DFT results

| Compound | Symmetry | Method | Electron-phonon coupling constant λ | Electron mean free path at 300 K [nm] |
|---|---|---|---|---|
| VWP2 | Imm2 | DFT-r2SCAN | 0.350 | 6.592 |